Simulation summary

Task: estimate the HISS+SOC result for MgTlInZnF6 (space group F-43m).
Answer: electron effective mass 0.45 m₀

Q: What does mBEEF give for AgMgRhH$_{6}$ (space group F$\bar{4}$3m)?
A: The electron effective mass is 0.62 m₀.

Task: estimate the DFT (r2SCAN) result for Sc$_{2}$InAlN$_{4}$ (space group P3m1).
Answer: electron effective mass 0.32 m₀

Q: What does TM give for ScTiNO2 (space group I212121)?
A: The electron effective mass is 0.70 m₀.

Task: estimate the DFT-PBEsol result for Sn$_{3}$GeS$_{8}$ (space group C2).
Answer: electron effective mass 0.32 m₀

Task: estimate the DFT (LDA) result for InGa$_{4}$P$_{5}$ (space group Imm2).
Answer: electron effective mass 0.08 m₀

Q: What does EV93 give for Cd$_{3}$WN$_{4}$ (space group I$\bar{4}$2m)?
A: The electron effective mass is 0.73 m₀.

Q: What does AK13 give for BeMgSn2As4 (space group I-4) (remark: doubtful)?
A: The electron effective mass is 0.28 m₀.

Q: What does r²SCAN+D3(BJ)-ATM give for Cs$_{2}$BaMg$_{2}$S$_{4}$ (space group C2/m)?
A: The electron effective mass is 0.35 m₀.

Task: estimate the DFT (LDA) result for BeZnBr$_{4}$ (space group I222).
Answer: electron effective mass 0.52 m₀

Task: estimate the DFT (r2SCAN) result for AgBi$_{3}$O$_{6}$ (space group P2/m).
Answer: electron effective mass 2.10 m₀

Q: What does mBJ give for B2NP (space group P3m1) (remark: doubtful)?
A: The electron effective mass is 0.49 m₀.

Q: What does GAM give for Y$_{2}$Se$_{2}$Te (space group Immm)?
A: The electron effective mass is 0.44 m₀.

Q: What does hybrid DFT (HSE06) give for AgCuAl$_{2}$S$_{4}$ (space group I$\bar{4}$2m)?
A: The electron effective mass is 0.25 m₀.

Task: estimate the DFT (r2SCAN) result for Sr$_{2}$AlO$_{3}$H (space group I4mm).
Answer: electron effective mass 1.50 m₀

Q: What does MS1 give for Al4As3Sb (space group Pmm2)?
A: The electron effective mass is 0.26 m₀.

Task: estimate the DFT-PBEsol result for Cs$_{2}$SrCdBi$_{2}$ (space group P$\bar{4}$m2) (remark: doubtful: the gap is so narrow that the bands may be inverted).
Answer: electron effective mass 0.07 m₀

Q: What does DFT (r2SCAN) give for BaSrCu$_{2}$S$_{2}$F$_{2}$ (space group P4mm)?
A: The electron effective mass is 0.52 m₀.

Q: What does TM give for Cu$_{2}$SnCl$_{6}$ (space group R$\bar{3}$)?
A: The electron effective mass is 0.48 m₀.

Q: What does DFT-PBEsol give for Li$_{2}$CdGeS$_{3}$Se (space group Cm)?
A: The electron effective mass is 0.22 m₀.

Task: estimate the DFT-PBEsol result for Cs$_{2}$CaCd$_{2}$Te$_{4}$ (space group C2/m) (remark: doubtful).
Answer: electron effective mass 0.40 m₀

Q: What does r²SCAN+D4 give for La$_{2}$SeF$_{2}$Cl$_{2}$ (space group R$\bar{3}$m)?
A: The electron effective mass is 0.90 m₀.

Task: estimate the rVV10 result for Li$_{2}$TeI$_{3}$Br$_{3}$ (space group Cm) (remark: doubtful).
Answer: electron effective mass 0.60 m₀

Task: estimate the DFT (LDA) result for LuAuO$_{2}$ (space group P6$_{3}$/mmc).
Answer: electron effective mass 0.43 m₀

Q: What does DFT (r2SCAN) give for YAsO$_{2}$S (space group P3m1)?
A: The electron effective mass is 0.62 m₀.

Task: estimate the HSE06+D3(BJ) result for Bi3SbS4F4 (space group Pm).
Answer: electron effective mass 0.51 m₀

Q: What does hybrid DFT (HSE06) give for Mg$_{3}$CdSe$_{2}$Te$_{2}$ (space group R3m)?
A: The electron effective mass is 0.18 m₀.

Q: What does DFT-PBEsol give for KCoS$_{2}$ (space group R3m)?
A: The electron effective mass is 0.48 m₀.

Task: estimate the DFT (LDA) result for Sr2CaI6 (space group P-62m).
Answer: electron effective mass 0.43 m₀

Q: What does hybrid DFT (HSE06) give for CdBe$_{4}$S$_{2}$Se$_{3}$ (space group Imm2)?
A: The electron effective mass is 0.44 m₀.

Task: estimate the optB88-vdW result for Ca$_{3}$SnSe$_{4}$ (space group Cmmm).
Answer: electron effective mass 0.29 m₀

Task: estimate the DFT (LDA) result for RbNaS (space group F$\bar{4}$3m).
Answer: electron effective mass 0.29 m₀